Sc4PSe3 (space group I4/mmm) | DFT (r2SCAN) | compression modulus 90 GPa
SmH3 (space group P-3c1) | DFT (r2SCAN) | compression modulus 77 GPa [experimental value: SmH3 (hcp): bulk modulus = 70 GPa (pressure derivative fixed at 4, X-ray compression)]